Calculations on an O atom (bonded to 4 Zn; 3.03 Å from the defect) at interstitial H (charge -1; as a hydroxyl; nearest metals Zn at 2.2 Å, Zn at 2.5 Å, Zn at 2.6 Å, In at 2.8 Å and In at 2.9 Å) in amorphous indium zinc oxide with an atomic In:Zn ratio of 1:2 with r²SCAN (remark: such values missed their lab check; a learned potential made the glass; it may ionize in a larger cell; metals trap two of the electrons, and in HSE06 such forms are almost never as stable as charge +1) yield a NQCC C_Q for ¹⁷O of 1.78 MHz and a quadrupole asymmetry parameter η of 0.45. Calculations on a Cl atom (in Cl4Ta; bonded to Ta, and to Co of the surface; one of 2 alike) of the adsorbed product of the step TaCl5 → TaCl4* + Cl* on adsorbate-free Co(0001) (adsorption density 1.19 nm⁻²) with r²SCAN on r²SCAN+rVV10 geometries (remark: the product may have lower forms) yield a ground-state partial charge on Cl from Bader analysis of -0.58 e, a final-state Bader charge of Cl, including the core-hole charge of -0.02 e and a number of electrons gained by the adsorbate on core-hole formation from Bader analysis, which overestimates the charge transfer of 0.72. Calculations on SiH₂Cl₂ on a clean Si(111) slab with a (2×2) adatom–rest-atom structure (intact molecule, surface coverage 0.65 nm^-2) with r²SCAN+rVV10 (remark: at best metastable, as a reacted form is lower in r2SCAN+rVV10) yield a minimum non-bonding separation of adsorbate Cl from surface Si of 3.87 angstrom, a largest Si-H bond length change upon adsorption of 0.004 angstrom and a largest Si-Cl bond length change upon adsorption of 0.003 angstrom. With r²SCAN, we obtain for C11b MoSi₂ with Cu substituted on Mo sites at the (114)[11̄0] symmetric tilt grain boundary (Mo substitutional site, 2.6 Å off the boundary plane, 1 solute/0.81 nm²) (remark: not checked against measurements) an E_seg relative to a substitutional site in bulk MoSi₂ (negative if bound) of -0.58 eV. With rev-vdW-DF2, we obtain for the reaction Co(acac)2* → Co(acac)* + acac* on Al/Co-terminated CoAl(110) (acac: acetylacetonate) (remark: this method puts whole depositions too far uphill; the program warned about an electronic state) an energy change of the surface reaction, each species adsorbed on its own of -0.27 eV. With ωB97M-V//ωB97X-D3(BJ), we obtain for gaseous MnCp(C2H4)(CO)2 (name: dicarbonyl(cyclopentadienyl)(ethylene)manganese) (remark: not checked against measurements) an IP_vert of 7.31 eV and an anion vertical detachment energy (anion consists of loosely bound fragments) of 1.65 eV. Calculations on a pair made of substitutional P and substitutional C in diamond-cubic Ge (space group #227) (spin magnetic moments of 1 and 0 μB in charge states 0 and -1, respectively) with DD-r²SCAN (remark: the pair isn't bound at some charges; such values missed their lab check) yield a vertical photoionization energy for electron emission from charge state -1 of 0.27 eV, a vertical emission energy for radiative capture of a hole by the defect in charge state -1 of 0.43 eV and a vertical optical transition energy for hole ionization at q = 0 of 0.69 eV. With PBEsol ΔSCF on r²SCAN+rVV10 geometries, we obtain for a Cl atom (in Cl3Hf; bonded to Hf; one of 3 alike) of the adsorbed product of the step C-H* + HfCl4 → C-HfCl3* + HCl on diamond (111) capped by a monolayer of H, one on each top C (adsorption density 1.14 nm⁻²) (remark: not checked against measurements; the product may have lower forms) a ΔBE(Cl 2p3/2) vs. Cl bonded to Hf in HfCl₄(g) of -2.29 eV. With PBE0-D3(BJ)/SMD//B3LYP-D4, we obtain for Si-O bond breaking by F⁻(aq) in SiO₂ modeled as a Si(OSiH₃)F₂-OSiH₃ cluster (explicit solvation by 6 further H2O, 1 mol dm⁻³ etchant, by an associative mechanism) (remark: this method missed its lab check) an effective activation Gibbs energy at 25 °C (maximum rise above the lowest preceding minimum, reactants included) of 44.8 kJ mol⁻¹ and a base-10 logarithm of the per-bond Eyring rate in s⁻¹ at 25 °C and an etchant concentration of 1 mol L⁻¹ of 4.9. With transition-state theory on r²SCAN+rVV10, we obtain for the reaction B-O + HBr → B-Br + H-O of one molecule with one B-O bond in borophosphosilicate glass with three B and two P to 14 Si (modelled as Si28B6P4O75) (at one 1.38 Å bond picked for a low transition state, with the attacked B bonded to 3 O, and the leaving O to 1 B and 1 Si at an angle of 127° to the bond) (remark: not checked against measurements; the glass is a bond-switching model; no tunnelling or back reaction) a lg A at 25 °C (prefactor A in s⁻¹, incl. ZPVE contribution) of 12.4, a log10(k/s⁻¹) at 400 °C, with the molecule already next to the bond of 3.4, a log₁₀ of the pseudo-first-order rate constant per bond in s⁻¹, in equilibrium with gas at 1 bar and 400 °C of -0.3, a lg A at 400 °C (prefactor A in s⁻¹, incl. ZPVE contribution) of 12.5, a log10(k/s⁻¹) at 900 °C, with the molecule already next to the bond of 7.3 and a log₁₀ of the pseudo-first-order rate constant per bond in s⁻¹, in equilibrium with gas at 1 bar and 900 °C of 2.2. With HSE06 ΔSCF on r²SCAN geometries, we obtain for a Ga atom (neighbours O at 1.81, 1.83 and 1.88 Å; H at 1.56 Å; nearest metal Ga at 2.78 Å; 1.56 Å from the defect) at interstitial H (charge -1; as H on metal; nearest metals Ga at 1.6 Å, Ga at 2.3 Å, Ga at 2.5 Å, Ga at 2.7 Å and Ga at 3.0 Å) in amorphous indium gallium zinc oxide with an atomic ratio of In:Ga:Zn = 2:3:1 (remark: not checked against measurements; a learned potential made the glass; usually not the lowest form at this charge; without the cell's charged background, about 0.2 eV higher per unit of positive charge) a core-electron binding energy shift ΔCEBE of Ga 2p from the Ga mean in the defect-free film of -0.50 eV. Calculations on Y on Hf's site in amorphous Hf41Si11N48 (mean over sites) with r²SCAN (remark: not checked against measurements; a learned potential made the glass) yield an energy of substitution with Y and Hf chemical potentials taken from the bulk elements of -0.19 eV.